{"formula": "Ag₂CdO₄", "sg": "I4₁/a", "case": "Li_Cd", "xc": "r²SCAN with HSE06 band edges", "transition level ε(+1/-1) measured from the VBM [eV]": 0.65, "transition level ε(+1/-1) measured down from the CBM [eV]": 1.50}
{"formula": "Si₂Se", "sg": "Cmcm", "case": "V_Si, Wyckoff 4c, x = 0, y = 0.6, z = 0.25, in the chemical potential limit that most favors the defect", "xc": "r²SCAN+rVV10 with HSE06 band edges", "defect formation energy of the +1 charge state for EF at the valence band edge [eV]": 2.73, "defect formation energy of the 0 charge state for EF at the valence band edge [eV]": 2.32, "defect formation energy of the -1 charge state for EF at the valence band edge [eV]": 3.16, "defect formation energy of the -2 charge state for EF at the valence band edge [eV]": 3.69}
{"formula": "chalcopyrite magnesium silicon arsenide", "case": "V_Si", "xc": "r²SCAN with HSE06 band edges", "remark": "further charges may be stable", "transition level ε(+2/+1) measured from the VBM [eV]": 0.45, "transition level ε(+2/+1) measured down from the CBM [eV]": 1.36, "transition level ε(+1/0) measured from the VBM [eV]": 0.58, "transition level ε(+1/0) measured down from the CBM [eV]": 1.23}
{"formula": "YMo₀.₅Mn₀.₅B₄", "sg": "Pbam", "case": "substitutionally disordered alloy", "xc": "r²SCAN", "heat of mixing [meV/atom]": 19.9, "symmetric Margules parameter W [eV per shared site]": 0.477, "ρ [g/cm^3]": 5.65, "excess volume over the linear Vegard interpolation between end members [%]": 0.3}
{"formula": "C-type yttrium(III) oxide", "case": "nearest-neighbor Ge_Y–Hf_Y pair", "xc": "r²SCAN", "binding energy for (Ge_Y–Hf_Y)•• from Ge_Y• + Hf_Y• (positive = bound) [eV]": -0.09, "binding energy for (Ge_Y–Hf_Y)× from Ge_Y′ + Hf_Y• (positive = bound) [eV]": 0.60}
{"formula": "MgCd₂ZnTe₄", "sg": "I4̄", "case": "(001) surface, terminated by a half layer of CdZn over 2 Te, from the bulk band edges", "xc": "HSE06", "electron affinity χ [eV]": 3.94}
{"formula": "palmierite-type tribarium phosphate", "case": "V_Ba, Wyck. 6c, x/a = 0, y/b = 0, z/c = 0.21", "xc": "r²SCAN with HSE06 band edges", "zero-phonon energy for electron capture at a centre of charge -1 [eV]": 5.38, "lattice relaxation energy for electron capture by the -1 charge state [eV]": 1.62, "average phonon energy for electron capture in charge state -1 [meV]": 72, "classical electron capture barrier for charge state -1 [eV]": 2.19, "PL peak position for radiative electron capture by the -1 charge state [eV]": 3.76, "emission FWHM at 300 K for electron capture in charge state -1 [eV]": 0.86}
{"formula": "CsNb₄Br₁₁", "sg": "Pmma", "case": "Hᵢ", "xc": "r²SCAN+rVV10 with HSE06 band edges", "transition level ε(+1/0) measured from the VBM [eV]": 0.18, "transition level ε(+1/0) measured down from the CBM [eV]": 0.92}
{"formula": "LiTlNd₂Mo₄O₁₆", "sg": "C2/c", "case": "Pb_Tl, optimal growth conditions for forming the defect", "xc": "r²SCAN with HSE06 band edges", "remark": "further charges may be stable; Its formation energy is below zero at every Fermi level, so either the crystal takes up this defect in bulk, or a competing phase that would limit it isn't listed", "formation energy for EF in the middle of the band gap [eV]": -0.82}
{"formula": "barium orthotitanate", "sg": "P2₁/c", "case": "Cl_O, 4e site (0.14, 0.68, 0.64)", "xc": "r²SCAN with HSE06 band edges", "remark": "further charges may be stable", "zero-phonon energy for hole capture at a centre of charge 0 [eV]": 4.35, "Franck–Condon shift for hole capture at charge 0 [eV]": 1.26, "average phonon energy for hole capture in charge state 0 [meV]": 51, "classical barrier for nonradiative hole capture in charge state 0 [eV]": 1.88, "PL peak position for radiative hole capture by the 0 charge state [eV]": 3.08, "PL band width W(300 K) for hole capture by the 0 state [eV]": 0.69}
{"formula": "La3Co2Sn7", "sg": "Cmmm", "case": "(010) surface, ending in LaSn over 2 Sn", "xc": "r²SCAN", "electron work function [eV]": 3.23}
{"formula": "Y0.75Mg0.25B2", "sg": "P6/mmm", "case": "random alloy", "xc": "r²SCAN", "heat of mixing [meV/atom]": 22.2, "symmetric Margules parameter W [eV per shared site]": 0.355, "ρ [g/cm^3]": 4.51, "excess volume over the linear Vegard interpolation between end members [%]": 1.2}